AlLaSe2 in P21 by r²SCAN+D3(BJ) -> hole effective mass mh* harmonically averaged over directions 0.384 m_e
CoFeTa4 in I422 by DFT (r2SCAN) -> volume per atom 15.4 Å^3/atom
Ag2Au2CaBa in P-3m1 by SevenNet-l3i5 (machine-learned potential) -> volume per atom 26.7 Å^3/atom
LuBa2O3Cl in P4/nmm by MACE-MPA-0 (machine-learned potential) -> C44 26.16 GPa, VRH Poisson's ratio 0.280, polycrystalline longitudinal sound velocity 4.076 km/s, polycrystalline transverse sound velocity 2.252 km/s, θD from elastic constants 272.6 K